1. orthorhombic copper tantalum sulfide CuTaS$_{3}$ [Pnma]: r²SCAN (on a learned potential's structures, which DFT didn't relax again where its forces were small, with any size correction from that potential's own relaxations) 3D Cu vacancy migration barrier 1.34 eV